First-principles data

We ran r²SCAN on a-W–Co (61 at.% W and 39 at.% Co) (remark: a learned potential made the glass) and found that its mass density is 16.010 g/cm3, its mean coordination is 12.633, its average bond distance is 2.725 Å and its formation energy per atom (E_form) is 0.323 eV atom⁻¹.

When amorphous W58B27Ta15 is calculated with r²SCAN (remark: a learned potential made the glass; this method failed its lab check), the total thermal conductivity at 100 K is 1.88 W m-1 K-1, the total thermal conductivity at 150 K is 2.66 W m-1 K-1, the total thermal conductivity at 200 K is 3.39 W m-1 K-1, the total thermal conductivity at 250 K is 4.11 W m-1 K-1, the total thermal conductivity at 400 K is 6.29 W m-1 K-1 and the total thermal conductivity at 500 K is 7.79 W m-1 K-1.